When F4La2S2Sr (I4/mmm, No. 139) is calculated with PBEsol, the lowest optical phonon at the zone centre (negative if imaginary) is 72.32 cm⁻¹. When SrCuSn2Si (I4mm) (on the lattice of SrPtSn2Si) is calculated with PBEsol, the lowest optical phonon at the zone centre (negative if imaginary) is 81.10 cm⁻¹. We ran PBEsol on Ru6Sn3TaZr2 (Cmmm, No. 65) and found that its lowest optical phonon at the zone centre (negative if imaginary) is 61.57 cm⁻¹. We ran HSE06 on OTi6 (P-31m, No. 162) (+1.2% [0001] uniaxial strain) and found that its lowest optical phonon at the zone centre (negative if imaginary) is 171.8 cm⁻¹. When AlCu4Zn (C2/m, No. 12) (-1.5% biaxial strain parallel to (100)) is calculated with r²SCAN (remark: doubtful: it relaxed to a cell whose proportions differ from the given one's by over 8%), the lowest optical phonon at the zone centre (negative if imaginary) is 106.5 cm⁻¹. We ran LDA on MgPd2Zn3 (P6/mmm, No. 191) and found that its lowest optical phonon at the zone centre (negative if imaginary) is -27.67 cm⁻¹. We ran PET-MAD-S 1.6 (machine-learned potential) on Al2PZr6 (P-62m, No. 189) and found that its lowest optical phonon at the zone centre (negative if imaginary) is 107.9 cm⁻¹. When manganese mononitride (P-62m, No. 189) is calculated with r²SCAN, the lowest optical phonon at the zone centre (negative if imaginary) is 78.52 cm⁻¹. We ran vdW-DF2 on Ag2CdGeSe3Te (Cm, No. 8) and found that its lowest optical phonon at the zone centre (negative if imaginary) is 22.68 cm⁻¹. When AlGa3PSb3 (Cm, No. 8) (-1% biaxial strain parallel to (010)) is calculated with r²SCAN, the lowest optical phonon at the zone centre (negative if imaginary) is 50.78 cm⁻¹. Experiment gives SiC (P63mc) a thermal conductivity of 5 W/(cm K), or 500 W/(m K) (6H), a thermal conductivity of 4.9 W/(cm K), or 490 W/(m K) (6H, in the basal plane, 298 K) and a thermal conductivity of 273 W/(m K) (6H, single crystal, along c, 300 K, semi-insulating). When moissanite-6H (carborundum) is calculated with r²SCAN, the lowest optical phonon at the zone centre (negative if imaginary) is 147.4 cm⁻¹, the mean lattice thermal conductivity at 300 K is 354.8 W/(m K), the lattice thermal conductivity across the c axis at 300 K is 401.3 W/(m K), the lattice thermal conductivity along the c axis at 300 K is 261.8 W/(m K) and the mean lattice thermal conductivity at 300 K with a single isotope of each element is 400.9 W/(m K). We ran PET-MAD-S 1.6 (machine-learned potential) on Au2Ag8InSb (C2/m) (at 10 GPa) and found that its lowest optical phonon at the zone centre (negative if imaginary) is 55.94 cm⁻¹. We ran PET-OMAD-S (machine-learned potential) on As2Ga5P2Sb (R3m, No. 160) (+1% biaxial strain parallel to (10-10)) and found that its lowest optical phonon at the zone centre (negative if imaginary) is 37.85 cm⁻¹. When AgGaMn (P63/mmc, No. 194) (lattice parameters set to MnCuGa values) is calculated with PBEsol, the lowest optical phonon at the zone centre (negative if imaginary) is -48.22 cm⁻¹. When Ba2InNa (Fm-3m, No. 225) is calculated with r²SCAN, the lowest optical phonon at the zone centre (negative if imaginary) is 41.13 cm⁻¹. We ran r2SCAN+D4 on SrCu2O2 (I41/amd) (+1.6% uniaxial strain along [110], other dimensions held) and found that its lowest optical phonon at the zone centre (negative if imaginary) is 56.99 cm⁻¹ and its long-wavelength refractive index (mean over directions) is 2.353. We ran PBEsol on SnGe2SiO8 (Cmmm) and found that its lowest optical phonon at the zone centre (negative if imaginary) is 147.6 cm⁻¹, its mean electronic relative permittivity is 4.296, its mean lattice thermal conductivity at 300 K is 21.12 W/(m K), its mean lattice thermal conductivity at 300 K with a single isotope of each element is 21.86 W/(m K) and its long-wavelength refractive index (mean over directions) is 2.073. We ran r²SCAN on AlGa3O8Zn2 (R-3m, No. 166) (-1.5% biaxial strain parallel to (0001)) and found that its lowest optical phonon at the zone centre (negative if imaginary) is 128.8 cm⁻¹, its mean electronic relative permittivity is 3.651, its long-wavelength refractive index (mean over directions) is 1.911 and its birefringence (extraordinary less ordinary index) is -0.004. We ran PBEsol on Mg3OSn (Pm-3m, No. 221) and found that its lowest optical phonon at the zone centre (negative if imaginary) is 157.1 cm⁻¹. When ferruccite (sodium borofluoride) (under 4.5 GPa) is calculated with PBEsol, the lowest optical phonon at the zone centre (negative if imaginary) is 30.05 cm⁻¹. When C4HfSiV2 (P3m1, No. 156) (lattice parameters set to HfCr2SiC4 values) is calculated with PBEsol, the lowest optical phonon at the zone centre (negative if imaginary) is 84.75 cm⁻¹. When HfRu3Ta2 (P4/mmm, No. 123) is calculated with MACE-MPA-0 (machine-learned potential), the lowest optical phonon at the zone centre (negative if imaginary) is 56.58 cm⁻¹. When H4Rb4S3Te (P1, No. 1) (lattice parameters set to K4H4TeS3 values) is calculated with PBEsol, the lowest optical phonon at the zone centre (negative if imaginary) is 34.79 cm⁻¹. We ran r²SCAN on Na2RbSc3Se6 (Cm, No. 8) and found that its lowest optical phonon at the zone centre (negative if imaginary) is 79.61 cm⁻¹.